Computed values

r2SCAN-D4/SMD//B3LYP-D4 gives the aqueous cleavage of the Si-O bond of Si((CH2)3NH2)(OH)2-OSiH3 (a cluster model of a low-k film or a silane's monolayer) by water (helped by H3PO4) (3 additional explicit water molecules, 1 M etchant, associative mechanism) (remark: this method missed its lab check) a Gibbs free energy barrier at 25 °C (largest rise from the reactants or any preceding minimum) of 64.0 kJ mol⁻¹ and a log10(k_Eyring/s⁻¹) per bond at 25 °C with 1 mol/L etchant of 1.6.

TASK on r2SCAN geometries predicts that AlAs (F-43m) with Si on 3.12% of the Al sites (6.8×10²⁰ cm⁻³) (periodic array of neutral dopants, at the undoped r2SCAN lattice, no spin-orbit coupling) (remark: not checked against measurements) has an EV(doped) − EV(undoped) with the host cores aligned of -0.030 eV, a spectral weight retained by the valence band edge of 99 %, a Si character of the VBM of 0.3 %, a shift of the conduction band minimum on doping, referenced to the host atomic cores of -0.096 eV, an unfolded weight at the conduction band edge Ec of 98 % and a projection of the CBM state onto Si of 5.3 %.

HSE06 hybrid DFT predicts that the point defect La_Sc in bixbyite scandium oxide (at the 8a Wyckoff position with 6 O nearest neighbours, average distance 2.12 Å) (remark: less sure for a partly filled d or f shell; the carriers may be the host's own; a charge may not be stable; the host's gap may be too narrow) has a (2+/0) level relative to the valence band maximum of 0.68 eV and a (2+/0) level's depth below the conduction band minimum of 5.04 eV.

RPBE ΔSCF on r2SCAN+rVV10 geometries gives a C atom (bonded to N and 2 C, and to Rh of the surface; one of 2 alike) of intact adsorbed benzotriazole on clean (111) surface of rhodium (coverage = 1.01/nm2) (remark: not checked against measurements) a core-level C 1s binding-energy shift (relative to C bonded to N and 2 C in gaseous benzotriazole, a mean over 2 such atoms, after adding the adsorbate-free surface's work function) of -1.05 eV.